Compound, System, Functional, Remark, Peak absorption cross section at the oxygen K edge (1st peak out of 2) [Mb], O K-edge XAS peak cross-section (peak 2 of 2) [Mb]
amorphous InGaZnO₄, "O atom (neighbours Zn at 1.90 Å (which has 3 O), Zn at 2.00 Å (4 O), In at 2.17 Å (5 O); 2.03 Å from the defect) at an O vacancy (charge +2; the missing O was bonded to 1 In and 3 Zn; nearest metals Zn at 2.2 Å, In at 2.2 Å, Zn at 2.4 Å, Zn at 2.5 Å and Zn at 3.3 Å), broadened by 1 eV, energy scale aligned to the experimental peak of ZnO", r2SCAN with half a core hole, not checked against measurements; a learned potential made the glass, 1.27, 0.91